Simulation summary

1. Pb2OsO6 (Fm-3m): DFT (r2SCAN) bulk modulus 78 GPa
2. HfV2C2 (R-3m), neutral carbon vacancy defect (Va_C), C-rich: DFT (r2SCAN) formation energy E_f 2.4 eV